DFT results

formula; space group; case; method; result
ScCl2; Fm-3m; -; DFT (r2SCAN); "D(E) averaged from about 0.2 eV below to about 0.2 eV above EF 1.867 states/eV per atom; average Fermi velocity 1.169 10⁵ m/s"
WTa₃Si₂Ge₂; Pm; -; DFT (LDA); D(E) averaged from about 0.2 eV below to about 0.2 eV above EF 0.452 states/eV per atom
hafnium tantalum niobium carbide HfTaNb₂C₄; Cmmm; -; DFT (PBEsol); D(E) averaged from about 0.2 eV below to about 0.2 eV above EF 0.331 states/eV per atom
titanium gallium arsenide Ti₆GaAs; P-6m2; -2% (0001) biaxial strain; RPBE; D(E) averaged from about 0.2 eV below to about 0.2 eV above EF 0.890 states/eV per atom